{"compound": "reaction Si2H6* + Cl* → SiH3SiH2* + HCl* on Rh(111) precovered with 4.0 Cl per nm²", "system": "surface cell area 1.01 nm²", "method": "harmonic transition-state theory on RPBE//rev-vdW-DF2", "remark": "an adsorbed state may be short-lived; a bond is so stretched that an adsorbate may be little more than its pieces; the path may rise further; only an estimate, as no saddle converged; further bonds break past the saddle", "log10 of the backward rate constant in s⁻¹ (300 °C, per site at unit coverages)": -2.4}
{"compound": "the reaction IrCl3* + Si* → IrCl2* + SiCl* on Si-terminated IrSi(011) (axes b < a < c)", "method": "harmonic transition-state theory on r2SCAN+rVV10//rev-vdW-DF2", "remark": "the same calculation in rev-vdW-DF2 missed its lab check on barriers; the surface itself rearranges; a lower path, on which other bonds change too, may exist; the path may not begin at the reactant's pose", "log10 of the backward rate constant in s⁻¹ (300 °C, per site at unit coverages)": 1.6}
{"compound": "dissociation of adsorbed HCN into adsorbed CN and H on the Al/Sc-terminated Al3Sc(111) surface", "method": "harmonic transition-state theory on RPBE//rev-vdW-DF2", "remark": "the surface itself rearranges", "log10 of the backward rate constant in s⁻¹ (300 °C, per site at unit coverages)": 5.7}
{"compound": "reaction Ru(EtCp)(dmpd)* + O* → Ru(cyclo[C(CHCH3)CHCHCHCH])(dmpd)* + OH* on Ru(0001)", "system": "dmpd: 2,4-dimethylpentadienyl", "method": "harmonic transition-state theory on RPBE//rev-vdW-DF2", "remark": "no saddle, and the path may rise further", "log10 of the backward rate constant in s⁻¹ (300 °C, per site at unit coverages)": -2.4}
{"compound": "the reaction AlBr* → Al* + Br* on Al-terminated Al3Ta(110)", "method": "harmonic transition-state theory on r2SCAN+rVV10//rev-vdW-DF2", "remark": "the same calculation in rev-vdW-DF2 missed its lab check on barriers; the saddle is mainly another motion than the bond's breaking", "log10 of the backward rate constant in s⁻¹ (300 °C, per site at unit coverages)": 8.2, "log10 of the reaction probability per collision from the gas (300 °C)": 0.0}
{"compound": "bond scission in CH3C(C)CH2* to give CH2CC* and CH3* on a β-Mo2N(001) slab terminated by Mo and N atoms", "method": "harmonic transition-state theory on RPBE//rev-vdW-DF2", "remark": "the program warned about an electronic state", "log10 of the backward rate constant in s⁻¹ (300 °C, per site at unit coverages)": 3.9}
{"compound": "SiHBr* → SiH* + Br* on Mo(111)", "method": "harmonic transition-state theory on rev-vdW-DF2", "remark": "this method missed its lab check on barriers; no saddle, as the path falls straight to the products; a reactant or product has no intact minimum; further bonds break past the saddle", "log10 of the backward rate constant in s⁻¹ (300 °C, per site at unit coverages)": -7.0}
{"compound": "adsorbed TaI2 + adsorbed H → adsorbed TaI + adsorbed HI on Si-terminated TaSi2(10-12)", "method": "harmonic transition-state theory on r2SCAN+rVV10//rev-vdW-DF2", "remark": "the same calculation in rev-vdW-DF2 missed its lab check on barriers", "log10 of the backward rate constant in s⁻¹ (300 °C, per site at unit coverages)": 12.0}
{"compound": "the reaction SiH2F* → SiHF* + H* on Ir(211)", "method": "harmonic transition-state theory on rev-vdW-DF2", "remark": "this method missed its lab check on barriers; the saddle is mainly another motion than the bond's breaking", "log10 of the backward rate constant in s⁻¹ (300 °C, per site at unit coverages)": -0.4}
{"compound": "reaction Mo(CH3C(CH2)(CH3)N)((CH3)3CN)* → Mo((CH3)3CN)* + CH3C(CH2)(CH3)N* on Si-terminated tetragonal MoSi2(112)", "method": "harmonic transition-state theory on r2SCAN+rVV10//rev-vdW-DF2", "remark": "the same calculation in rev-vdW-DF2 missed its lab check on barriers; the surface itself rearranges; a much lower path may exist; no saddle, and the path may rise further", "log10 of the backward rate constant in s⁻¹ (300 °C, per site at unit coverages)": 2.3}
{"compound": "CHCC(a) → CH(a) + C2(a), θ-CuAl2(001), Al termination", "method": "harmonic transition-state theory on optB88-vdW//rev-vdW-DF2", "remark": "the same calculation in rev-vdW-DF2 missed its lab check on barriers", "log10 of the backward rate constant in s⁻¹ (300 °C, per site at unit coverages)": 0.3}
{"compound": "the reaction AlH2Cl* → AlHCl* + H* on Al-terminated γ-TiAl(110)", "method": "harmonic transition-state theory on rev-vdW-DF2", "remark": "this method missed its lab check on barriers", "log10 of the backward rate constant in s⁻¹ (300 °C, per site at unit coverages)": 9.1, "log10 of the reaction probability per collision from the gas (300 °C)": 0.0}
{"compound": "the reaction C2* → 2 C* on Si/Ti-terminated C54-TiSi2(131) (axes a < b < c)", "method": "harmonic transition-state theory on RPBE//rev-vdW-DF2", "remark": "the surface itself rearranges; the saddle has no imaginary mode on a rigid slab; a much lower path may exist", "log10 of the backward rate constant in s⁻¹ (300 °C, per site at unit coverages)": 5.0}
{"compound": "Al(CH3)2Cl + RuCl4 → Al(CH3)2Cl2 + RuCl3 reaction with all species adsorbed on Al-terminated RuAl(100)", "method": "harmonic transition-state theory on RPBE//rev-vdW-DF2", "remark": "a bond is so stretched that an adsorbate may be little more than its pieces; close to its periodic image, so may depend on the cell's size; further bonds break past the saddle", "log10 of the backward rate constant in s⁻¹ (300 °C, per site at unit coverages)": 1.1}
{"compound": "decomposition of adsorbed Ti(CH3CH(CH3)O)(NH3) to adsorbed Ti(NH3) and CH3CH(CH3)O species on the N/Ti-terminated (100) surface of TiN", "method": "harmonic transition-state theory on RPBE//rev-vdW-DF2", "remark": "a lower minimum than the products' lies just after the saddle", "log10 of the backward rate constant in s⁻¹ (300 °C, per site at unit coverages)": 12.2}
{"compound": "the reaction Nb(CH3)2* → Nb(CH2)(CH3)* + H* on Si-terminated NbSi2(10-12)", "method": "harmonic transition-state theory on RPBE//rev-vdW-DF2", "log10 of the backward rate constant in s⁻¹ (300 °C, per site at unit coverages)": 1.4}
{"compound": "elementary step CN_ads → C_ads + N_ads at the Si-terminated NiSi2(111) surface", "method": "harmonic transition-state theory on rev-vdW-DF2", "remark": "this method missed its lab check on barriers; the surface itself rearranges; a lower minimum than the products' lies just after the saddle; a much lower path may exist", "log10 of the backward rate constant in s⁻¹ (300 °C, per site at unit coverages)": 5.8}
{"compound": "the reaction SiF2I* → SiF2* + I* on Ni-terminated δ-Ni2Si(100) (axes b < a < c)", "method": "harmonic transition-state theory on RPBE//rev-vdW-DF2", "log10 of the backward rate constant in s⁻¹ (300 °C, per site at unit coverages)": 9.4}
{"compound": "reaction tmeda* → CH3N(CH3)CH2CHN(CH3)CH3* + H* on Ni(111)", "system": "tmeda: tetramethylethylenediamine", "method": "harmonic transition-state theory on RPBE//rev-vdW-DF2", "log10 of the backward rate constant in s⁻¹ (300 °C, per site at unit coverages)": 10.4, "log10 of the reaction probability per collision from the gas (300 °C)": -12.9}
{"compound": "the reaction Si2H6* + Cl* → SiH3SiH2* + HCl* on Cu(111)", "method": "harmonic transition-state theory on optB88-vdW//rev-vdW-DF2", "remark": "the same calculation in rev-vdW-DF2 missed its lab check on barriers", "log10 of the backward rate constant in s⁻¹ (300 °C, per site at unit coverages)": 10.5}
{"compound": "dissociation of adsorbed Al(CH3)2I into Al(CH3)2* and I* on Al-terminated Al3Ti(110)", "method": "harmonic transition-state theory on optB88-vdW//rev-vdW-DF2", "remark": "the same calculation in rev-vdW-DF2 missed its lab check on barriers; no saddle, as the path falls straight to the products; further bonds break past the saddle", "log10 of the backward rate constant in s⁻¹ (300 °C, per site at unit coverages)": 10.9, "log10 of the reaction probability per collision from the gas (300 °C)": 0.0}
{"compound": "the reaction SiH2OH* → SiHOH* + H* on W(110)", "method": "harmonic transition-state theory on rev-vdW-DF2", "remark": "this method missed its lab check on barriers", "log10 of the backward rate constant in s⁻¹ (300 °C, per site at unit coverages)": 9.1}
{"compound": "the reaction AlH2Cl* → AlHCl* + H* on Al/Ni-terminated NiAl(110)", "method": "harmonic transition-state theory on RPBE//rev-vdW-DF2", "log10 of the backward rate constant in s⁻¹ (300 °C, per site at unit coverages)": 10.3, "log10 of the reaction probability per collision from the gas (300 °C)": 0.0}
{"compound": "Al(CH3)3 + RhCl(CO)2 → Al(CH3)3Cl + Rh(CO)2 reaction with all species adsorbed on Al/Rh-terminated RhAl(110)", "method": "harmonic transition-state theory on rev-vdW-DF2", "remark": "this method missed its lab check on barriers; a pose with a barely broken bond is lower", "log10 of the backward rate constant in s⁻¹ (300 °C, per site at unit coverages)": 8.3}